DD-PBE0 on HSE06 geometries gives C on O's site in rutile SnO2 [P42/mnm] (charge -1, spin 1/2, about C2v symmetry, nucleus: Sn with 5 O at 2.06 to 2.12 Å and 1 C at 2.08 Å, 2.08 Å from the atom with the most spin, mean of 3 alike) a ∫(ρ↑ − ρ↓) dV over the atom's Voronoi cell of 0.002 electrons.
DD-PBE0 on HSE06 geometries gives O on C's site next to a vacancy of Si in 4H-SiC [P63mc] (4H polytype, charge -1, spin 1/2, on the hexagonal site of C and the quasi-cubic site of Si, about C1 symmetry, nucleus: Si with 4 C at 1.83 to 1.91 Å, 1.83 Å from the atom with the most spin) a ∫(ρ↑ − ρ↓) dV over the atom's Voronoi cell of 0.005 electrons.
HSE06 gives an Au(i) center in baddeleyite-type HfO2 (charge +2, spin 1/2, about Ci symmetry, nucleus: Hf with 7 O at 2.04 to 2.22 Å, 2.99 Å from the atom with the most spin, mean of 2 alike) (remark: this charge is never the stable one) a ∫(ρ↑ − ρ↓) dV over the atom's Voronoi cell of -0.005 electrons and an integrated d spin density inside the atomic PAW sphere of -0.004 electrons.
r2SCAN on HSE06 geometries gives the Al(Si)–N(Si) center in diamond cubic Si [Fd-3m, No. 227] (charge -1, spin 1/2, about Cs symmetry, nucleus: Si with 4 Si at 2.35 to 2.36 Å, 3.77 Å from the atom with the most spin) a ∫(ρ↑ − ρ↓) dV over the atom's Voronoi cell of 0.031 electrons.
DD-PBE0 on HSE06 geometries gives a vacancy of Ga next to a vacancy of N in wurtzite GaN [P63mc] (charge +3, spin 3/2, about Cs symmetry, nucleus: Ga with 4 N at 1.93 to 1.94 Å, 1.94 Å from the atom with the most spin, mean of 2 alike, the lower in isotropic coupling's size of 2 such) (remark: a state with opposed spins is lower; the ground state is unsure) a ∫(ρ↑ − ρ↓) dV over the atom's Voronoi cell of -0.001 electrons.
HSE06 gives a La(Zr) center in ordered Hf0.5Zr0.5O2 [Pc, No. 7] (polar orthorhombic phase, Hf and Zr in alternate (001) planes, charge +2, spin 3/2, about C1 symmetry, nucleus: Hf with 7 O at 2.02 to 2.32 Å, 5.11 Å from the atom with the most spin) (remark: a lower, rearranged state exists; the ground state is unsure; the defect's images may have set the spin's place) a ∫(ρ↑ − ρ↓) dV over the atom's Voronoi cell of -0.012 electrons, a s contribution to the site's PAW-sphere spin magnetisation of -0.001 electrons, an integrated p spin density inside the atomic PAW sphere of -0.001 electrons and an integrated d spin density inside the atomic PAW sphere of -0.012 electrons.
DD-PBE0 on HSE06 geometries predicts that a V(Ge) center in zinc-blende Si0.5Ge0.5 (an ordered alloy, charge -2, spin 1, about D2d symmetry, nucleus: Ge with 4 Si at 2.40 to 2.41 Å, 6.26 Å from the atom with the most spin, mean of 8 alike) (remark: a lower, rearranged state exists; the state is in doubt) has a ∫(ρ↑ − ρ↓) dV over the atom's Voronoi cell of 0.006 electrons.
DD-PBE0 on HSE06 geometries gives the Zr(Si)–V(O) center in low quartz (SiO2) (charge -1, spin 1/2, about C1 symmetry, nucleus: Zr with 3 O at 1.98 to 2.01 Å, part of the defect and with the most spin) a ∫(ρ↑ − ρ↓) dV over the atom's Voronoi cell of 0.662 electrons.